| Formula | Case | Theory | Remark | Result |
|---|---|---|---|---|
| monolayer of WS₂ atop a polar Al₂Se₃ monolayer isostructural with α-In₂Se₃ | 2×2/√3×√3 stacking, 30° rotation, mismatch taken up by the polar layer, its sixfold-coordinated side facing WS₂ and its dipole pointing away | rev-vdW-DF2 with spin-orbit coupling | not checked against measurements | theoretical band gap 0.76 eV |
| O interstitial in amorphous In-Ga-Zn-O (In:Ga:Zn = 2:3:1) | peroxide when q = 0, with d(O–In) = 2.10, 2.13 Å for one O, d(O–Ga) = 1.91 Å and d(O–In) = 2.33 Å for the other | r²SCAN | a learned potential made the glass; not checked against measurements, and a related check on crystals missed; a single hole may be bound too weakly; one site in one model; a lower form of another sort isn't counted | effective correlation energy U -0.34 eV |
| amorphous In-Zn oxide (In:Zn = 1:5) | O vacancy holding two H (charge +1; as two H on metals; the missing O was bonded to 4 Zn; nearest metals Zn at 1.8 Å, Zn at 1.9 Å, Zn at 2.3 Å, Zn at 2.4 Å and Zn at 3.1 Å) | HSE06 | not checked against measurements; a learned potential made the glass; the structure isn't a minimum in HSE06 | energy relative to the mean of the two neighbouring charge states (positive if this form is never stable) 2.36 eV |
| HfO₂ in the tetragonal P42/nmc phase with 6.25% aluminum and 6.25% niobium substitution on the cation sublattice | zero stress, one Hf₂₈Al₂Nb₂O₆₄ special quasirandom structure (SQS) | r2SCAN+rVV10 | the tetragonal cell is distorted, and is tetragonal only on average; the cell is held, and may deform if free | effective polar phonon frequency 266 cm-1 |
| gaseous Si(NH2)(NMe2)3 | name: aminotris(dimethylamino)silane | ωB97X-D3(BJ) | - | zero-point energy 7.537 eV |
| first transition state in the aqueous cleavage of the Si-O bond of Si(OH)3-OSO2OH (a cluster model of SiO2 in sulfuric acid) by H3PO4 | 3 further explicit waters, etchant at 1 mol/L, associative path; at this point: Si-O forms | B3LYP-D4/C-PCM | - | Si-O distance (bond to the leaving group) 1.694 Å; magnitude of the imaginary frequency 112 cm-1; Si-O distance (forming bond) 2.113 Å; angle between the forming bond and the bond to the leaving group 86 degrees |
| HfO₂(1̄11) (monoclinic phase, bare surface) | etch step CF4(g) → CF3 (on 1 O) + F (on 1 Hf) (CF4 breaking its C-F bond), periodic surface cell, 1.31 nm² in area | HSE06-D3(BJ)//r2SCAN+rVV10 | not checked against measurements | adsorption energy before reaction (negative if bound) -0.28 eV; reaction energy (from the separated reactants to the product) -2.07 eV |
| bare Mo(110) | tetrakis(dimethylamido)molybdenum adsorbed, 1.12 nm² cell | r2SCAN+rVV10 | the adsorbed molecule has a nearly broken bond | molecular adsorption energy (negative if bound) -4.32 eV |